DFT results

1. pristine Ru(0001), Hf atom (bonded to O and 7 C, and to 3 Ru of the surface) of intact adsorbed Hf(MeCp)2Me(OMe), surface coverage 0.63 nm⁻²: r2SCAN ΔSCF on r2SCAN+rVV10 geometries (remark: its lab check passed, but had no case like this; partly dissociated, with a bond stretched by over 18%; its calibration, in a metal, may not carry over; at best metastable, as a reacted form is lower; less sure for a transition metal in a compound) Hf 4f7/2 core-level binding energy (CLBE, Fermi-level reference, aligned to one measured peak) 15.52 eV
2. bare diamond(100), with symmetric dimers (2×1), surface C atom (bonded to H and 3 C; 0.1 Å above the adsorbate-free surface's top heavy atom) beside reacted H2O (split into OH (on C) and H (on C)), coverage 0.99 per nm²: HSE06 ΔSCF on r2SCAN+rVV10 geometries (remark: other products may be lower) C 1s binding energy (referenced to the vacuum level of the adsorbate-free surface, calibrated to one measured line) 290.53 eV, C 1s BE shift from the substrate signal -0.47 eV
3. GeCl₂F₂ + HF → GeClF₃ + HCl TS (protolysis, gas phase), on the singlet surface: ωB97X-D3(BJ) H-Cl distance (forming bond) 1.56 angstrom, MBO of the forming H–Cl bond 0.49
4. one Ti adatom at the A step of Zr(0001), the step with a square microfacet: r2SCAN+rVV10 (remark: this method missed its lab check on barriers; functionals disagree on its spin; the slab's magnetism may be an artefact) migration barrier along the step bottom, by hopping 0.452 eV, activation energy for hopping down over the step edge, starting at the upper edge 0.778 eV, step-down diffusion barrier via atomic exchange, relative to the upper-edge site 0.466 eV
5. clean InAs(001)(2×4)-β2, reaction H2O(g) → OH* + H* (dissociative adsorption) at the two atoms of one dimer (bare As and bare As), one of the top dimers, in-plane cell area 2.96 nm²: r2SCAN+rVV10 (remark: not checked against measurements; the adsorbed state is at another site) adsorption energy before reaction (negative if bound) -0.83 eV
6. gas-phase protonolysis Al(CH₃CH(CH₃)O)(CH₃)(OH) + H₂O → Al(CH₃CH(CH₃)O)(OH)₂ + CH₄: transition-state theory with Eckart tunneling on ωB97M-V//ωB97X-D3(BJ) (remark: this method missed its lab check on rates) log10 of the fraction of collisions leading to reaction at 100 °C (high-pressure limit) -4.8, log10 of the fraction of collisions leading to reaction at 200 °C (high-pressure limit) -4.8, log10 of the fraction of collisions leading to reaction at 300 °C (high-pressure limit) -4.8, log10 of the fraction of collisions leading to reaction at 400 °C (high-pressure limit) -4.7
7. amorphous In-Ga-Zn-O (In:Ga:Zn = 3:2:1), In atom (bonded to 5 O; 3.95 Å from the defect) at an O vacancy with one H 6.8 Å away (charge +1; as H on metal; the missing O was bonded to 2 In, 1 Ga and 1 Zn; the metals nearest to the vacant site are Zn at 1.9 Å, In at 1.9 Å, Ga at 2.3 Å, In at 2.5 Å and In at 3.4 Å): DFT (r2SCAN) (remark: such values missed their lab check, which had only other elements; a learned potential made the glass; includes a lasting rearrangement of the glass) ¹¹⁵In nuclear quadrupole coupling constant (C_Q) -159 MHz, quadrupole asymmetry parameter η 0.49
8. isolated Sn adatom on the bare TiC(100) surface: transition-state theory on rev-vdW-DF2 with r2SCAN+rVV10's prefactor (remark: the same calculation in r2SCAN+rVV10 missed its lab check on barriers; only a scale, as the barrier is under 3 kT) adatom hop rate per path along the easy diffusion direction at 25 °C 1.2e+11 s⁻¹, adatom hop rate per path along the easy diffusion direction at 100 °C 2.1e+11 s⁻¹, adatom hop rate per path along the easy diffusion direction at 250 °C 3.8e+11 s⁻¹, adatom hop rate per path along the easy diffusion direction at 400 °C 5.4e+11 s⁻¹
9. the reaction Mo(C6H6)2* → Mo(C6H6)* + C6H6* on Si-terminated hexagonal MoSi2(10-11): harmonic transition-state theory on RPBE//rev-vdW-DF2 (remark: DFT didn't follow the whole path) lg(k_fwd/s⁻¹) at 200 °C -2.6, lg(k_fwd/s⁻¹) at 300 °C 0.1, lg(k_fwd/s⁻¹) at 400 °C 2.0, 300 °C reverse rate constant per site at unit coverages, log10(k/s⁻¹) -17.2, common logarithm of the reaction probability per molecule striking the surface from the gas at 300 °C -15.2
10. CH₃OH* dissociation to CH₃O* + H* on N(CH₃)₂/Mo(110) with 4.5 N(CH₃)₂ species/nm², lateral cell area: 1.12 nm²: RPBE//rev-vdW-DF2 (remark: the layer rearranges into a higher form than its reference, and a lower one may exist; it binds differently on the clean surface) coverage-induced shift of the transition-state energy from its clean-surface value, both relative to the gas phase 0.92 eV
11. amorphous In-Ga oxide (In:Ga = 1:2), O atom (bonded to 4 In; 3.70 Å from the defect) at an O vacancy (charge 0; the missing O was bonded to 2 In and 1 Ga; nearest metals Ga at 1.5 Å, In at 1.8 Å, In at 2.3 Å, Ga at 3.4 Å and Ga at 3.4 Å): LAK on r2SCAN geometries (remark: such values missed their lab check; a learned potential made the glass) C_Q(¹⁷O) 4.27 MHz
12. (0001)-oriented crystalline SiO₂ (α-quartz) with 9.7 geminal surface hydroxyls per nm², surface O atom (bonded to H and Si, and to Ti of the adsorbate; donating an H bond to O; 0.1 Å above the adsorbate-free surface's top heavy atom; one of 2 alike) beside intact adsorbed TiF4, surface coverage 0.70 nm⁻²: r2SCAN+rVV10 O-H bond distance 0.98 angstrom, O-Si bond distance 1.65 angstrom, d(O–Ti_ads) 2.22 angstrom, H···A contact length of the donated hydrogen bond (A = O) 1.94 angstrom
13. Pca2₁ ZrO₂, epitaxially strained to the (011) plane of the polar phase at +1% biaxial strain, in its own lowest-energy orientation: HSE06 on r2SCAN+rVV10 geometries (remark: not checked against measurements) energy above the polar Pca2_1 film 0.0 meV per formula unit
14. a regular Ge-Ge bond near the interface of GeO2 on Ge(001) (model 2), 0.0 Å into the Ge from interface 1, total charge 0, reaction: Ge-Ge + H2O → Ge-OH + H-Ge: r2SCAN+rVV10 (remark: one path at one site in one model; the bonds that change differ from those named; not checked against measurements) activation barrier in the forward direction 1.73 eV, backward barrier 0.98 eV, reaction energy (negative = exothermic) 0.75 eV
15. amorphous In-Ga-Zn-O (In:Ga:Zn = 5:1:6), O atom (bonded to 1 In and 3 Zn; 3.92 Å from the defect) at an O vacancy holding two H (charge 0; as two H on metals; the missing O was bonded to 1 In and 2 Zn; nearest metals Zn at 1.9 Å, In at 2.1 Å, Zn at 2.1 Å, Zn at 2.8 Å and Zn at 3.0 Å): DFT (r2SCAN) (remark: such values missed their lab check; a learned potential made the glass; includes a lasting rearrangement of the glass) C_Q(¹⁷O) -1.98 MHz, quadrupole asymmetry parameter η 0.75
16. MoOF₄(g) + (CH₃)₂NNH₂(g) → MoO(CH₃N(CH₃)NH)F₃(g) + HF(g): ωB97X-D3(BJ) newly formed Mo–N bond distance in product 1 1.97 angstrom, Mayer bond order of the new Mo-N bond in the first product 1.48, Hirshfeld atomic charge of molybdenum in product 1 0.95 e, H-F bond length in the second product (bond formed by the reaction) 0.93 angstrom, H–F Mayer bond order in the second product (new bond) 0.97
17. Cu diffusion along the Σ19 (331)[1-10] symmetric tilt grain boundary in fcc Al: RPBE (remark: the same calculation in r2SCAN missed its lab check) relative stability of substitutional Cu (energy above the lowest-energy Cu state there) 0.09 eV, ΔE(Cu_Al–V_Al) vs. the lowest-energy Cu configuration there 0.41 eV, excess energy of interstitial or interstitialcy Cu over the most favorable Cu state there 0.00 eV
18. gas-phase reaction SiF₄ + HBr → SiBrF₃ + HF: ωB97X-D3(BJ) 298 K reaction entropy at 1 bar 10.6 J/(mol K), reaction zero-point energy change ΔE_ZPE 3.5 kJ mol⁻¹
19. amorphous oxide of In and Zn in the atomic ratio 1:2, In atom (bonded to 5 O; to 6 O without the defect; 3.56 Å from the defect) at an O vacancy (charge +2; the missing O was bonded to 2 In and 2 Zn; nearest metals Zn at 1.7 Å, In at 2.2 Å, In at 2.3 Å, Zn at 2.9 Å and Zn at 3.2 Å): DFT (r2SCAN) (remark: not checked against measurements; a learned potential made the glass; without the cell's charged background, about 0.2 eV higher per unit of positive charge; with the core hole its sign may differ) initial-state indium 1s core-electron binding energy minus its mean value in the film without defects -0.16 eV, initial-state In 1s core-level binding energy shift relative to the same atom in the defect-free structure -0.03 eV
20. a-InGaZnO₄ (low density, 5.24 g/cc), In atom (bonded to 5 O; 3.28 Å from the defect) at an O vacancy holding one H (charge -1; as H on metal; the missing O was bonded to 1 In, 1 Ga and 1 Zn; nearest metals Ga at 1.5 Å, Zn at 1.7 Å, In at 2.3 Å, Zn at 3.0 Å and Zn at 3.3 Å): DFT (r2SCAN) (remark: not checked against measurements; a learned potential made the glass; it may ionize in a larger cell; metals trap two of the electrons, and in HSE06 such forms are almost never as stable as charge +1; without the cell's charged background, about 0.2 eV higher per unit of positive charge; with the core hole its sign may differ) initial-state indium 1s core-electron binding energy minus its mean value in the film without defects -0.21 eV, initial-state In 1s core-level binding energy shift relative to the same atom in the defect-free structure -0.41 eV
21. bare Cu(100), O atom (bonded to C, and to Cu of the surface; accepting an H bond from O) of intact adsorbed hexafluoroacetylacetone (enol), coverage 0.99 per nm²: r2SCAN+rVV10 O-C bond distance 1.32 angstrom, adsorbate–surface O–Cu bond length 1.98 angstrom, H···acceptor distance of the hydrogen bond accepted from O 1.73 angstrom, height relative to the topmost heavy atom of the surface before adsorption 2.0 angstrom
22. Rh_4 on Si(111):CH₃, one CH₃ per outermost Si atom, putative global minimum, unreacted with the surface: DFT (PBEsol) (remark: the same calculation in r2SCAN+rVV10 missed its lab check; may include a change of the surface itself; an atom lies within the surface; the lowest form lies wholly beneath the top layer; a much lower form may have been missed; the flat form isn't level) binding energy per atom relative to isolated adatoms (positive = bound) 0.82 eV, energy required to detach a single atom from the cluster onto the bare surface as an isolated adatom 1.43 eV, energy per metal atom referenced to the bulk phase of the metal -0.08 eV, E_bind per atom, free-atom reference (positive = stable) 6.75 eV
23. amorphous Ga-Zn oxide (Ga:Zn = 1:2), O atom (bonded to 1 Ga and 2 Zn; to 2 Ga and 2 Zn without the defect; 2.23 Å from the defect) at an O vacancy (charge 0; the missing O was bonded to 1 Ga and 3 Zn; nearest metals Ga at 1.4 Å, Zn at 2.0 Å, Zn at 2.4 Å, Zn at 2.5 Å and Ga at 3.4 Å): DFT (r2SCAN) (remark: not checked against measurements; a learned potential made the glass; includes a lasting rearrangement of the glass; with the core hole its sign may differ) initial-state oxygen 1s core-electron binding energy minus its mean value in the film without defects -0.42 eV, initial-state O 1s core-level binding energy shift relative to the same atom in the defect-free structure -0.31 eV
24. substitutional P on the Si sublattice with added H, near the interface of HfO₂/SiO₂ on Si₀.₇₅Ge₀.₂₅(001) with the in-plane lattice constant of Si, distance into Si₀.₇₅Ge₀.₂₅ from interface 1: 2.1 Å (upper (001) face of Si₀.₇₅Ge₀.₂₅, SiO₂ overlayer): DFT (r2SCAN) (remark: one site in one model; shallow levels aren't counted; includes a wider rearrangement of the stack) equilibrium defect charge state across the full band gap of Si₀.₇₅Ge₀.₂₅ 0.00 e